Computed values

BaSr2Ca3 (P4/mmm, no. 123), (100) biaxial strain, ε = +2% by r²SCAN => atomic volume 51.3 A^3/atom
ScIr2Ga (Fm-3m) by HSE => density of states within about 0.2 eV of the Fermi energy 0.063 states/eV per atom
Ca2Nb2SnGe (Cmcm), -1% uniaxial strain along [010] by GGA-PBEsol => density of states within about 0.4 eV of the Fermi energy 0.634 states/eV per atom, E_strained − E_unstrained 0.619 meV per atom, axial stress under uniaxial loading (tensile positive) -0.897 GPa
Cu2ZnTiS2Se2 (Fmm2, no. 42) by BEEF-vdW => m_h* (harmonic average over directions) 0.978 m₀, G_VRH 19.71 GPa, VRH-averaged elastic modulus E 53.58 GPa, VRH Poisson's ratio 0.359, polycrystalline longitudinal sound velocity 4.462 km s⁻¹
RuNi2Al3 (P4/mmm) by MVS => density of states within about 0.2 eV of the Fermi energy 0.370 states/eV per atom
Ga2InB3N6 (P-62m) by HSE06+D3 (remark: doubtful) => m_h* (harmonic average over directions) 0.480 m₀
Ti2NbCu12 (I4/m) by r²SCAN => theoretical band gap 0.00 eV
Cs2AuSb (Cmcm, no. 63) by r2SCAN+D3(BJ) => effective mass of electrons 0.48 m₀
Ga4AlPN6 (R3, no. 146) by r²SCAN => atomic volume 11.2 A^3/atom
Cd2FeHgTe4 (Pmm2), +0.75% uniaxial strain along [010] by PBEsol+DMFT => largest lasting magnetic moment of any d shell in the paramagnetic regime 3.866 μB, largest instantaneous d-shell moment m_inst 3.891 μB
Ni2Ge2TeSe (P2_1, no. 4) by GGA-PBEsol => atomic volume 17.0 A^3/atom
Li3BiSe4 (I-42m, no. 121) by vdW-DF-cx (remark: doubtful) => effective mass of electrons 0.52 m₀